[optB88-vdW on rev-vdW-DF2 geometries] bare Au(111), ordered monolayer of the amine C12H27N (R-NH2 → RNH2*, R = dodecyl), 3.92 molecules per nm², 2 per cell (remark: not checked against measurements; without the herringbone reconstruction): reaction energy per molecule (from the uncoated surface and the gas, negative if favourable) = -1.89 eV